Y3Cu4Au2 (C2/m, No. 12), 197Au Mössbauer spectrum
functional: DFT-r2SCAN
quadrupole splitting (Au): 3.32 mm/s
field gradient Vzz (Au): 31.1 ×10²¹ V/m²
field gradient's asymmetry (Au): 0.20

Sc2AlCrO6 (R3, No. 146)
functional: r²SCAN + SOC
magnetic anisotropy constant: -0.025 MJ/m³
magnetic anisotropy energy: -0.016 meV per magnetic atom

barium trimolybdate (BaMo3O10) (P2_1/c, No. 14), K replacing Ba (KBa), under the most favorable growth conditions for the defect
functional: r²SCAN with HSE06 band edges
remark: further charges may be stable
formation energy with Fermi level at valence band top (charge +3): -2.73 eV
formation energy with Fermi level at valence band top (charge +1): 0.28 eV
formation energy with Fermi level at valence band top (charge -1): 2.84 eV

Ti2Fe2Co2InGa (P-4m2)
functional: r²SCAN + SOC
magnetic anisotropy constant: 0.20 MJ/m³
magnetic anisotropy energy: 0.033 meV per magnetic atom

Sb (0001)/ZrC (110) stack
functional: r²SCAN+rVV10
work of separation: 1.61 J/m²
work of adhesion (at most twice the metal's surface energy): 0.60 J/m²
contact angle: 0 degrees

film of a-Mg2Nb2O7 on 4H-SiC
functional: r²SCAN with hybrid band edges
remark: a learned potential made the glass; this method failed a lab check: barrier for electrons
electron barrier: 0.067 eV

Mg2IrBi (P4/mmm, No. 123), 193Ir Mössbauer spectrum
functional: DFT-r2SCAN
quadrupole splitting (Ir): 3.13 mm/s
field gradient Vzz (Ir): 20.3 ×10²¹ V/m²
field gradient's asymmetry (Ir): 0.00

fluoborite (Mg3(BO3)F3), hole-type charge carriers
functional: HSE06 + SOC
remark: The holes are so heavy that they may hop rather than move in bands, which the calculation assumes
highest power factor over relaxation time (300 K): 9.5 ×10¹⁰ W/(m K² s)
highest power factor over relaxation time (600 K): 12 ×10¹⁰ W/(m K² s)
highest power factor over relaxation time (900 K): 15 ×10¹⁰ W/(m K² s)

Hf4IrAu (P4/mmm, No. 123)
functional: DFT-r2SCAN
field gradient Vzz (Ir): -11.3 ×10²¹ V/m²
field gradient's asymmetry (Ir): 0.00
quadrupole coupling size (Ir): 222 MHz
highest NQR line (Ir): 111 MHz
field gradient Vzz (Au): -20.5 ×10²¹ V/m²
field gradient's asymmetry (Au): 0.00

monolayer MoSe2 stacked on monolayer BiClTe
functional: r²SCAN+rVV10
interface dipole: 0.017 eV

Cd3ZnO4 (Pmn2_1, No. 31), O vacancy (VO), 4b lattice site, (x, y, z) = (0.23, 0.68, 0.6), growth limit where this defect forms most easily
functional: r²SCAN with HSE06 band edges
remark: further charges may be stable
formation energy with Fermi level in mid gap: -0.88 eV

Ca4NiO6 (R-3c), Ni on Ca's site, site 6a at 0 0 0.25
functional: DFT-HSE06
remark: further charges may be stable
transition level above valence band (+1/0): 0.75 eV
transition level below conduction band (+1/0): 2.29 eV

Sr8Cu3In4N5 (Immm, No. 71), hole-type charge carriers
functional: r²SCAN + SOC
remark: The undoped crystal's own electrons and holes change the coefficient by 10 μV/K or more up to 10²⁰ per cm³ at 300 K, up to 10²¹ at 600 K and up to 10²¹ at 900 K, and the second set's often at heavier doping and lower temperature too. Those values, of which some even have their sign reversed, hang on the overlap, and on giving electrons and holes the same relaxation time. r2SCAN can close a real gap
highest power factor over relaxation time (300 K): 5.0 ×10¹⁰ W/(m K² s)
highest power factor over relaxation time (600 K): 5.8 ×10¹⁰ W/(m K² s)
highest power factor over relaxation time (900 K): 5.7 ×10¹⁰ W/(m K² s)

Hf3Fe4P4 (Immm, No. 71)
functional: DFT-r2SCAN
Curie temperature: 285 K
mean field temperature: 670 K
Curie Weiss temperature: 670 K
magnon bandwidth: 304 meV

cubic potassium antimonide, Sb vacancy (VSb)
functional: DD-RSH-CAM
transition level above valence band (+3/+2): 0.07 eV
transition level below conduction band (+3/+2): 1.76 eV
transition level above valence band (+2/+1): 0.88 eV
transition level below conduction band (+2/+1): 0.96 eV
transition level above valence band (+1/0): 1.83 eV
transition level below conduction band (+1/0): 0.01 eV

V4IrGaC2 (P-6m2, No. 187), 193Ir Mössbauer spectrum
functional: DFT-r2SCAN
quadrupole splitting (Ir): -2.76 mm/s
field gradient Vzz (Ir): -17.9 ×10²¹ V/m²
field gradient's asymmetry (Ir): 0.00